r²SCAN gives Si-site Mo at the symmetric tilt grain boundary with (114) boundary plane and [1-10] tilt axis in C11b WSi2 (substituting for Si 1.9 Å from the boundary plane, one solute atom per 0.82 nm²) (remark: not checked against measurements) a segregation energy E_seg (zero: solute substituting in bulk WSi2, negative: bound) of -1.34 eV.
PBEsol gives Ti substituting for W at the coincidence interface of tetragonal WSi2(110) with N-terminated TiN(111) (one solute atom per 0.71 nm², matched at 4:9 surface cells, rotated by 0.2°, TiN strained by 1.2% and 0.4%) (remark: not checked against measurements; an idealized interface, with no sites tried inside the TiN) a solute binding energy at the most stable site relative to a substitutional site in bulk WSi2, negative if bound of -2.01 eV.